Calculated properties

HfLa2O5 (Cmcm), neutral La antisite on the Hf site, 48-atom cell, from the pure elements by r²SCAN+D3(BJ) => E_f 3.85 eV